First-principles data

AlBPN (P3m1)
functional: DFT-LDA
remark: doubtful: it includes the strain energy of another functional's geometry
enthalpy of mixing ΔH<sub>mix</sub> from the P3m1 end members AlBN<sub>2</sub> and AlBP<sub>2</sub>: -187.3 meV/atom

ordered NiGe<sub>0.5</sub>Si<sub>0.5</sub> (100) (P2<sub>1</sub>), 13.7 Å thick layer
functional: r2SCAN meta-GGA
surface energy σ: 0.6 J/m2